{"compound": "Sc4Ni6SiGe", "space_group": "P-3m1", "method": "GGA-PBEsol", "density of states N(E) averaged over approximately E_F ± 0.4 eV [states/eV per atom]": 0.617, "enthalpy of mixing ΔH_mix from the P63/mmc end members Sc2Ni3Si and Sc2Ni3Ge [meV atom⁻¹]": -1.141}
{"compound": "V2OH4", "space_group": "#12", "method": "vdW-DF2", "remark": "doubtful: it includes the strain energy of another functional's geometry", "E_f [eV/atom]": -0.5}
{"compound": "Si2GeSn", "space_group": "#24", "system": "neutral Sn-site vacancy (V_Sn), 32-atom supercell, referenced to the pure elements", "method": "optB88-vdW", "remark": "doubtful: it includes the strain energy of another functional's geometry", "ΔE_f [eV]": 2.3}
{"compound": "(100)-oriented AlAg4Au surface", "space_group": "#65", "system": "7.8 Å slab", "method": "mBEEF", "work function Φ [eV]": 4.4}
{"compound": "LiNaH2S2", "space_group": "#5", "system": "S-site As (As_S), substitution level 1/8", "method": "r2SCAN meta-GGA", "total spin magnetic moment of the cell [μ_B]": 1}
{"compound": "K5RbP2", "space_group": "#156", "system": "P-site Ge (Ge_P) (next to 8 K and 3 Rb), substitution level 1/6", "method": "HSE06 hybrid DFT", "calculated E_LUMO − E_HOMO [eV]": 0.169, "total spin magnetic moment of the cell [μ_B]": 1, "maximum atom-resolved spin moment [μ_B]": 0.271}
{"compound": "Au2Al", "space_group": "Pnma", "system": "(001) surface, 4.4 Å film", "method": "r2SCAN meta-GGA", "average nearest-neighbour interatomic distance [Å]": 2.733, "vertical distance between the film's topmost and bottommost nuclei [Å]": 2.752, "smallest interatomic separation [Å]": 2.733}
{"compound": "VCs2Br6", "space_group": "#225", "method": "AM05", "density of states N(E) averaged over approximately E_F ± 0.4 eV [states/eV per atom]": 0.461, "spin polarization P close to the Fermi level [%]": 98.06, "maximum atom-resolved spin moment [μ_B]": 1.090}
{"compound": "(11-20)-oriented FeRbO6I surface", "space_group": "#149", "system": "5.0 Å slab", "method": "r2SCAN+rVV10", "ionization potential (IP) [eV]": 7.0}
{"compound": "AlTa4Si", "space_group": "#97", "method": "GGA-PBEsol", "remark": "without LO-TO splitting", "highest-frequency Γ mode without LO–TO splitting [cm-1]": 467}
{"compound": "(010)-oriented InAg2Mg8 surface", "space_group": "#44", "system": "21.3 Å slab", "method": "HISS", "calculated band gap [eV]": 0.0}
{"compound": "CrTiHfN3", "space_group": "P3m1", "method": "MACE-MPA-0 (machine-learned potential)", "remark": "not the ground state", "lowest ω_opt(Γ) (< 0 if imaginary) [cm-1]": 96.09}
{"compound": "(11-20)-oriented AlGa3P2Sb2 surface", "space_group": "#160", "system": "6.1 Å slab", "method": "HSE06 hybrid DFT", "remark": "doubtful: it includes the strain energy of another functional's geometry", "surface energy per unit area [J/m^2]": 0.6}
{"compound": "(010)-oriented Al2CuPd2Y3Mg surface", "space_group": "#38", "system": "12.3 Å slab", "method": "r2SCAN meta-GGA", "surface energy per unit area [J/m^2]": 1.5}
{"compound": "BiScSb2S6", "space_group": "#8", "method": "PET-MAD-S 1.6+D3(BJ) (machine-learned potential)", "highest zone-center phonon frequency of the computed cell [cm-1]": 339.6, "enthalpy of mixing ΔH_mix from the C2/m end members BiSbS3 and ScSbS3 [meV atom⁻¹]": 10.93}
{"compound": "Ca (calcium metal)", "system": "(0001)-oriented slab, t ≈ 13 Å, outermost Ca atoms replaced with Cd", "method": "r2SCAN meta-GGA", "work function Φ [eV]": 3.4}